First-principles data

MnP-type palladium monosilicide (space group Pnma) | r²SCAN (remark: doubtful: it includes the strain energy of another functional's geometry) | formation energy -0.51 eV per atom [measured: formation enthalpy = -57.8 kJ/mol]
Cu3ZrZn2 (space group P-3m1) | SevenNet-0 (machine-learned potential) | formation energy -0.16 eV per atom
GeSi8C3 (space group P3m1), neutral C vacancy (site 2 of 3), 36-atom cell, from the pure elements | PET-OMat-S (machine-learned potential) | formation energy -2.63 eV
NaLiTa2O6 (space group R3), Mg_Li, sublattice concentration 1/4 | mBJ (remark: doubtful) | net spin moment of the cell 0.333 μB | largest spin moment on one atom 0.089 μB
(10-10) wurtzite cadmium telluride surface, film 15.9 angstroms in thickness | PW91 (remark: doubtful: it includes the strain energy of another functional's geometry) | surface energy 0.19 J/m²
(010) In2GaAlN4 surface (space group Cm), film 8.4 angstroms in thickness | HSE06@PBE | calculated band gap 1.88 eV
(11-20) CaGaGeH surface (space group P3m1), film 10.4 angstroms in thickness | LAK (remark: doubtful: it includes the strain energy of another functional's geometry) | surface energy 0.76 J/m²
brucite MgH2O2, two-dimensional (2D) nanosheet, number of layers: 1 | PBE+D3 | formation energy -1.76 eV per atom
TiSn3S7Se, neutral Se-on-S antisite (site 3 of 5) in a sheet, 36-atom cell | SCAN | electron affinity 5.97 eV
PtPdGeSi (space group P2_1/m) | PBEsol | volume 15.4 Å³ per atom
SnSiO4 (space group P21/c), (010) surface, 9.1 Å film | GLLB-SC | calculated smallest direct gap 4.518 eV
1T-TiTe2 (space group P-3m1) | LDA | density of states within about 0.2 eV of the Fermi level 0.458 states/eV per atom | mean Fermi velocity 4.526 10⁵ m/s